Formula; Space group; Case; Functional; Remark; Result
Ti5N2; P-1; V(Ti)× (site 1 of 3), 28 atoms per supercell; MS-PBEl; -; density of states within about 0.4 eV of the Fermi level 0.767 states/eV per atom
Y3ZnGa2; P-3m1; Y(Zn)×, 36 atoms per supercell; hybrid DFT (HSE06); -; density of states within about 0.4 eV of the Fermi level 0.551 states/eV per atom
ScCo2; Fd-3m; -; AM05; -; "density of states within about 0.4 eV of the Fermi level 1.202 states/eV per atom; spin polarisation near the Fermi level -48.28 %; largest spin moment on one atom 1.202 μB"
Sc9ZrIn2; P4/mmm; Hf(Sc) (site 2 of 4), 5.56% Hf doping; mBEEF; -; density of states within about 0.4 eV of the Fermi level 1.234 states/eV per atom
RhPd7; Fm-3m; neutral B interstitial, 32-atom cell; hybrid DFT (HSE06); -; density of states within about 0.4 eV of the Fermi level 1.067 states/eV per atom
Sc5Co2Te; Fmmm; neutral Sc-on-Co antisite, 32-atom cell; DFT (r2SCAN); -; density of states within about 0.4 eV of the Fermi level 0.851 states/eV per atom
TaCuGa2; P4/mmm; -; DFT (r2SCAN); -; density of states within about 0.4 eV of the Fermi level 0.208 states/eV per atom
Ti3Cu; P4/mmm; -; HSE12s; doubtful: the average over energy may be far from the value at the Fermi level itself, and can even change the other way; density of states within about 0.4 eV of the Fermi level 0.720 states/eV per atom
Co2PtTe4; Fd-3m; Te(i)×, 28 atoms per supercell; OFR2; -; density of states within about 0.4 eV of the Fermi level 0.448 states/eV per atom
Ca2PdZn3Al4; P-4m2; Zn(Al)× (site 3 of 3), 30 atoms per supercell; r²SCAN+SOC; doubtful; density of states within about 0.4 eV of the Fermi level 0.438 states/eV per atom
NiAs-type AlP; P6_3/mmc; H(i)×, 48 atoms per supercell; DFT (r2SCAN); -; density of states within about 0.4 eV of the Fermi level 0.086 states/eV per atom
L12 TaCo3; -; Re(Ta), sublattice concentration 1/8; vdW-DF-C09; -; density of states within about 0.4 eV of the Fermi level 1.021 states/eV per atom
Pb2HfNbO6; I4mm; neutral Nb-on-Pb antisite, 30-atom cell; DFT-PBEsol; -; density of states within about 0.4 eV of the Fermi level 0.297 states/eV per atom
Hf3TiVN5; R3m; v(V)×, 40 atoms per supercell; DFT-PBEsol; -; density of states within about 0.4 eV of the Fermi level 0.389 states/eV per atom
ordered Sr0.25Ca0.75Zn2; P3m1; H(i)×, 36 atoms per supercell; hybrid DFT (HSE06); -; density of states within about 0.4 eV of the Fermi level 0.359 states/eV per atom
4Hc-TaSe2; P63mc; -; mBEEF; -; density of states within about 0.4 eV of the Fermi level 0.640 states/eV per atom
A15 Cr; -; Mg(Cr) (12-fold site), 6.25% Mg doping; DFT-PBEsol; -; density of states within about 0.4 eV of the Fermi level 0.966 states/eV per atom
Y2PtAg; P4/mmm; -; N12; -; density of states within about 0.4 eV of the Fermi level 0.716 states/eV per atom
ZrMoSi; Fmmm; -; r²SCAN-L; -; density of states within about 0.4 eV of the Fermi level 0.560 states/eV per atom
Si6C5Ge; Pm; neutral C vacancy (site 3 of 5), 24-atom cell; DFT-PBEsol; -; density of states within about 0.4 eV of the Fermi level 0.134 states/eV per atom
ordered Ag8Si0.5Ge0.5; C2/m; -; DFT (LDA); doubtful; density of states within about 0.4 eV of the Fermi level 0.269 states/eV per atom
La2TiIr4Ge3; C222; -; DFT-PBEsol; -; density of states within about 0.4 eV of the Fermi level 0.660 states/eV per atom
BaRh6Si4; P-6m2; Ga(Si) (9-fold site), sublattice concentration 1/12; hybrid DFT (HSE06); -; density of states within about 0.4 eV of the Fermi level 0.263 states/eV per atom
MgHfZr6; P4/mmm; -; r²SCAN+D3(BJ)+SOC; -; density of states within about 0.4 eV of the Fermi level 1.132 states/eV per atom
CrB-type ZrSi; -; Zn(Si), sublattice concentration 1/12; DFT (r2SCAN); -; density of states within about 0.4 eV of the Fermi level 0.329 states/eV per atom
InGeGaTe3; P3m1; Si(Ga), sublattice concentration 1/4; r²SCAN-L; doubtful; density of states within about 0.4 eV of the Fermi level 0.346 states/eV per atom
Au3In5Sn; P3m1; neutral Au-on-In antisite (site 1 of 5), 36-atom cell; optB88-vdW; -; density of states within about 0.4 eV of the Fermi level 0.352 states/eV per atom
La2Ir2O7; Fd-3m; -; r²SCAN+SOC; -; density of states within about 0.4 eV of the Fermi level 0.381 states/eV per atom
Ru4Pd4Sb3As; P-43m; -; DFT (r2SCAN); -; "density of states within about 0.4 eV of the Fermi level 0.563 states/eV per atom; shear modulus (Hill average) 51.79 GPa; Young's modulus (Hill average) 140.7 GPa; energy of mixing from RuPdSb and RuPdAs in the F-43m structure 4.977 meV/atom; Poisson's ratio (Hill average) 0.359; longitudinal speed of sound in a polycrystal 4.882 km/s"
Hf4Cr3C2N5; R3m; Zr(Hf) (site 3 of 4), 8.33% Zr doping; DFT (r2SCAN); -; "density of states within about 0.4 eV of the Fermi level 0.321 states/eV per atom; spin polarisation near the Fermi level 15.28 %; net spin moment of the cell 19.54 μB; largest spin moment on one atom 2.422 μB"
In5Se6; C2/m; Cd(In) (site 2 of 3), sublattice concentration 1/15; DFT-PBEsol; -; density of states within about 0.4 eV of the Fermi level 0.236 states/eV per atom
Zr3O; P6_322; Bi(Zr), sublattice concentration 1/18; DFT-PBEsol; -; density of states within about 0.4 eV of the Fermi level 0.697 states/eV per atom